Computed values

With r2SCAN+rVV10, we obtain for cubic Ag1 Ba2 Sb1 in Fm-3m, cubic a formation energy of -0.9 eV per atom.